Formula; Space group; System; Method; Remark; Lattice thermal conductivity along the c axis at 300 K [W/(m K)]
In2Al4P5Sb; P3m1; -; r²SCAN; doubtful; 11.23
AgAs2In3Se2; P-4m2; -; r²SCAN; doubtful; 1.293
Al4Bi2InP3; R3m; -; PBEsol; doubtful; 3.353
Al3B2P5; R3m; -; PBEsol; doubtful: the k-mesh, or the interpolation on it, may be too coarse; 22.48
Ga4PAs3; P3m1; -; r²SCAN; doubtful; 28.97
CuGaHg2Se4; I-42m; -; r²SCAN; doubtful; 0.770
Cs2Be2PAs; P-6m2; -; r²SCAN; doubtful: two programs disagree under PBEsol; 2.502
CuAu-ordered GaAlN2; P-4m2; at 12 GPa; PBEsol; doubtful: two programs disagree under PBEsol; 148.9